Simulation summary

YGa15Al16As32(211) slab (space group I-42m) | DFT-r2SCAN | surface energy σ: 0.93 J/m^2
DyHf4O2N4(130) slab (space group Cmcm) | DFT-r2SCAN | surface energy σ: 1.45 J/m^2
Ba6Y2Al4O15(001) slab (space group P2/c) | DFT-r2SCAN | surface energy σ: 1.09 J/m^2
Ti5CuBi3 (space group P63/mcm), (11-20) surface | r2SCAN+rVV10 | surface energy σ: 1.42 J/m^2
NiRhBe2 (space group Fm-3m), (100) surface, no spin | DFT-r2SCAN | surface energy σ: 2.69 J/m^2
CrGe (chromium monogermanide) (space group P2_13), (110) slab | DFT-r2SCAN | surface energy σ: 1.02 J/m^2
HfWRe(103) slab (space group Imma) | DFT-r2SCAN | surface energy σ: 3.23 J/m^2
double perovskite strontium aluminum tantalate(210) slab | DFT-r2SCAN | surface energy σ: 1.58 J/m^2
C11b niobium disilicide(105) slab | DFT-r2SCAN | surface energy σ: 1.85 J/m^2
antiperovskite Ca3BiN(211) slab (space group Pm-3m) | DFT-r2SCAN | surface energy σ: 1.02 J/m^2
MoNiP2(10-14) slab (space group P6_3/mmc), nonmagnetic calculation | DFT-r2SCAN | surface energy σ: 1.61 J/m^2
MnCoGe4 (space group I4/m), (211) surface | DFT-r2SCAN | surface energy σ: 0.88 J/m^2
Mn4C (space group Pm-3m), (100) surface | DFT-r2SCAN | surface energy σ: 1.81 J/m^2
KCaBr3 (potassium calcium bromide) (space group Pnma), (001) slab | r2SCAN+rVV10 | surface energy σ: 0.35 J/m^2
Ta4CN(111) slab (space group C2/m) | DFT-r2SCAN | surface energy σ: 2.30 J/m^2
Ag2Au2In(010) slab (space group C2/c) | DFT-r2SCAN | surface energy σ: 0.79 J/m^2
BeAl2SiN4(010) slab (space group Pmn2_1) | DFT-r2SCAN | surface energy σ: 2.40 J/m^2
BiMn2O5 (space group Pbam), (001) surface | DFT-r2SCAN | surface energy σ: 0.87 J/m^2
YHf3N(100) slab (space group Pm-3m) | DFT-r2SCAN | surface energy σ: 1.39 J/m^2
Zr8N5(101) slab (space group C2/m) | DFT-r2SCAN | surface energy σ: 2.06 J/m^2
La4Zn2O(103) slab (space group I4/mmm) | r2SCAN+rVV10 | surface energy σ: 1.06 J/m^2
cubic zirconium oxysulfide(111) slab | r2SCAN+rVV10 | surface energy σ: 1.06 J/m^2
Y2Bi2As2Se3 (space group P-3m1), (0001) surface | r2SCAN+D4 | surface energy σ: 0.12 J/m^2
Hf4GeC2(131) slab (space group Cmcm) | r2SCAN+rVV10 | surface energy σ: 2.39 J/m^2